First-principles data

Calculations on Ta_Hf (site 1 of 2) in monoclinic Hf3W3C5 [Cm] (dopant: Ta, 16.7%) with PBEsol yield an electronic DOS in a window of about ±0.4 eV centered on the Fermi energy of 0.353 states/eV per atom. Calculations on neutral Ga_Nb in Nb2GaC MAX phase [P63/mmc] (32-atom supercell) with PBEsol yield an electronic DOS in a window of about ±0.4 eV centered on the Fermi energy of 0.393 states/eV per atom. With PBEsol, we obtain for neutral Ge_C (site 2 of 2) in monoclinic ordered Ge0.5Si4.5C [Pm] (24-atom supercell) an electronic DOS in a window of about ±0.4 eV centered on the Fermi energy of 0.104 states/eV per atom. Calculations on Ga_Ge (site 2 of 2) in R8 Ge (on 1 of 32 sublattice sites) with PBE yield an electronic DOS in a window of about ±0.4 eV centered on the Fermi energy of 0.169 states/eV per atom. Calculations on fluorite-type NbH2 with TPSS yield an electronic DOS in a window of about ±0.4 eV centered on the Fermi energy of 0.375 states/eV per atom. Calculations on Se_N (next to 4 Hf and 2 Nb) in cubic Hf3NbN4 [Pm-3m] (dopant: Se, 6.25%) with r2SCAN yield an electronic DOS in a window of about ±0.4 eV centered on the Fermi energy of 0.333 states/eV per atom. Calculations on rhombohedral TaNb2HfC3 [R3m] with r²SCAN+SOC yield an electronic DOS in a window of about ±0.4 eV centered on the Fermi energy of 0.417 states/eV per atom. Calculations on neutral Va_Ba in hexagonal BaAu2 [P6/mmm] (36-atom supercell) with r2SCAN yield an electronic DOS in a window of about ±0.4 eV centered on the Fermi energy of 0.262 states/eV per atom. Calculations on Ga_Si in A15 Cr3Si (dopant: Ga, 12.5%) with r2SCAN yield an electronic DOS in a window of about ±0.4 eV centered on the Fermi energy of 0.678 states/eV per atom. Calculations on monoclinic Sc5Ta5Ge6 [Pm] with r2SCAN yield an electronic DOS in a window of about ±0.4 eV centered on the Fermi energy of 0.571 states/eV per atom. Calculations on neutral O_i in Cu3Au-type HfIr3 (32-atom supercell) with r2SCAN yield an electronic DOS in a window of about ±0.4 eV centered on the Fermi energy of 0.590 states/eV per atom. With r2SCAN, we obtain for orthorhombic ZrTa2Au [Ama2] an electronic DOS in a window of about ±0.4 eV centered on the Fermi energy of 0.751 states/eV per atom.